Simulation summary

When an O atom (bonded to 2 Ga and 1 Zn; 3.16 Å from the defect) at an O vacancy with one H 2.5 Å away (charge -1; as H on metal; the missing O was bonded to 1 Ga and 2 Zn; the metals nearest to the vacant site are Ga at 1.6 Å, Zn at 1.7 Å, Zn at 2.2 Å, Ga at 2.9 Å and Ga at 3.3 Å) in amorphous GaZnO_x (Ga/Zn = 1/1) is calculated with r2SCAN (remark: not checked against measurements; a learned potential made the glass; metals trap two of the electrons; without the cell's charged background, about 0.2 eV higher per unit of positive charge; with the core hole its sign may differ), the initial-state O 1s core-level binding energy shift relative to the O average in the defect-free film is -0.47 eV and the initial-state ΔBE(O 1s) vs. the same atom without the defect is -0.13 eV.
We ran rev-vdW-DF2 on the PF2 adsorbate on Rh(100) and found that its shortest P–Rh bond length between adsorbate and surface is 2.33 Å and its d(F–P) in the adsorbate is 1.63 Å.
We ran HSE06 on tetragonal (P42/nmc) ZrO2 with Zn on 6.25% of the cation sites and Mo on 6.25% of the cation sites (stress-free, one quasi-random Zr28Zn2Mo2O64 cell) (remark: not checked against measurements; the tetragonal cell is distorted, and is tetragonal only on average) and found that its shortest lattice parameter of the pseudocubic cell is 5.077 Å, its middle pseudocubic lattice parameter is 5.098 Å and its long-axis lattice parameter of the pseudocubic cell is 5.214 Å.
When an In atom (with a share of the trapped electrons; neighbours O at 2.13, 2.20, 2.24, 2.39 and 2.42 Å; nearest metal Zn at 2.60 Å; 3.0 Å from the defect) at interstitial H (charge -1; as a hydroxyl; nearest metals Zn at 2.5 Å, Zn at 2.5 Å, Zn at 2.6 Å, Zn at 2.7 Å and In at 2.9 Å) in amorphous InZnO_x (In/Zn = 1/5) is calculated with HSE06 ΔSCF on r2SCAN geometries (remark: not checked against measurements; a learned potential made the glass; it may ionize in a larger cell; metals trap two of the electrons, and in HSE06 such forms are almost never as stable as charge +1; includes a lasting rearrangement of the glass; without the cell's charged background, about 0.2 eV higher per unit of positive charge), the indium 3d core-level binding energy minus its mean value in the film without defects is -0.74 eV.
When the Si-N pair (Si on Mo's site and interstitial N) in Mo in Im-3m (108-site supercell) is calculated with r2SCAN (remark: not checked against measurements; the interaction reaches far, so further shells and periodic images may matter; only an order of magnitude, with no vibrational entropy), the log₁₀ K_pair at 100 °C (dilute-limit equilibrium ratio of pair concentration to the product of isolated-solute concentrations, all per host atom) is 9.9 and the log₁₀ K_pair at 400 °C (dilute-limit equilibrium ratio of pair concentration to the product of isolated-solute concentrations, all per host atom) is 5.6.
We ran HSE06 on N replacing O in MgO (magnesium oxide) (spin-polarized, total moment 2 μB at charge state +1 and 1 μB at charge state 0) (remark: such energies were too low in their lab check) and found that its vertical transition energy for radiative electron capture, initial charge state +1 is 4.24 eV, its vertical excitation energy from the defect level to the CBM, initial charge state 0 is 6.53 eV and its vertical optical ionization energy, hole to the valence band, initial charge state +1 is 2.30 eV.
We ran r2SCAN on La-doped cubic SrTiO3 (Pm-3m) with 6.25% of the Sr sites substituted (1.0×10²¹ cm⁻³) (periodic dopants in charge state q = 0, undoped lattice parameters from r2SCAN) (remark: not checked against measurements; forms that distort the whole host were lower) and found that its spin-orbit correction to the Fermi energy measured from the conduction band minimum of the undoped host with rigid bands at the same electron density is 0.010 eV.
We ran harmonic transition-state theory on optB88-vdW//rev-vdW-DF2 on SiH4(ads) → SiH3(ads) + H(ads) on MoSi2(112) (tetragonal, Si termination, Cl precoverage 4.8 nm⁻²) (simulation cell of 1.24 nm² in the surface plane) (remark: the same calculation in rev-vdW-DF2 missed its lab check on clean surfaces' barriers; the saddle has no imaginary mode on a rigid slab; any barrier to entering the layer is left out) and found that its log10 of the probability of reaction per impinging gas molecule at 300 °C, provided the layer does not block it is -4.4.
We ran LDA on r2SCAN+rVV10 geometries on a free-standing (111) film of 5 cation layers cut from non-polar orthorhombic (Pbcn) HfO2 (indexed on a 4.9 × 5.7 × 5.2 Å cell, with 2 H2O taken up on each face per 48 Å² cell) (remark: not checked against measurements; it may have no barrier to the lower form; only metastable) and found that its E_rel w.r.t. monoclinic P21/c bulk and H2O(g) at 0 K is 208.5 meV per cation.
We ran PBEsol on the band of the symmetric C-H stretch of CH3 bonded to Si (2 modes per cell) at the reacting site after the step O-H* + SiMe3(OMe) → O-SiMe2(OMe)* + CH4 on amorphous SiO2 surface carrying 4.1 × 10¹⁴ OH/cm² (lateral cell size 1.5 nm²) (remark: one small patch, and a learned potential made the glass; the product may have lower forms) and found that its mean bond length ⟨r⟩ of the stretching bonds is 1.103 Å.
When interstitial hydrogen near the interfaces of a ZrO2/SiO2 bilayer dielectric on Si(001) (1.4 Angstrom into the amorphous SiO2 layer from interface 2, the first SiO2–ZrO2 interface, bonded to 1 O at charge +1, to 3 Zr at charge -1) is calculated with HSE06 (remark: one site in one model), the total spin magnetisation in charge state +1 is 0.00 μB, the shortest bond length of the H atom, to O, charge state +1 is 0.971 Å and the IAO charge of the H atom, charge state +1 is 0.41 e.
When an N atom (bonded to 2 C and Si; one of 3 alike) of intact adsorbed SiH(NMe2)3 on bare Cu(111) surface (adsorption density 1.14 nm⁻²) is calculated with RPBE ΔSCF on r2SCAN+rVV10 geometries (remark: not checked against measurements; the hole is probably overscreened in this small cell), the ΔBE(N 1s) vs. N bonded to 2 C and Si in SiH(NMe2)3(g) (adsorbate-free surface work function added) is -0.17 eV.